{"compound": "Cu3Nb2O8", "space_group": "P-1", "system": "Ba substituting for Nb, 1 in 4", "method": "GGA-PBEsol", "remark": "not the ground state", "spin polarization ratio near the Fermi energy [%]": -16.14, "maximum local spin moment [Bohr magnetons]": 0.515}
{"compound": "Ti5Te4", "space_group": "I4/m", "system": "Co replacing Ti (12-fold site), 10% Co", "method": "GGA-PBEsol", "remark": "doubtful: the cells may differ in a second way, such as a distortion that only some of them made, so their differences needn't come from the stated change", "spin polarization ratio near the Fermi energy [%]": -8.60, "total spin moment per cell [Bohr magnetons]": 1.479, "maximum local spin moment [Bohr magnetons]": 1.287}